Simulation summary

At the r2SCAN on HSE06 geometries level, Be on B's site next to C on N's site in h-BN [P63/mmc] (at the measured lattice, charge 0, spin 1, about C2v symmetry, nucleus: Be with 2 N at 1.51 Å and 1 C at 1.76 Å, part of the defect, 1.76 Å from the atom with the most spin) (remark: the ground state is unsure) shows an isotropic ⁹Be HFCC a_iso of -3.90 MHz, a ⁹Be dipolar HFC constant A_dip (A∥ = A_iso + 2A_dip) of -2.95 MHz, a beryllium-9 nuclear quadrupole coupling constant (NQCC) of -2.57 MHz and a spin-up minus spin-down electron count in the atom's Voronoi cell of 0.169 electrons.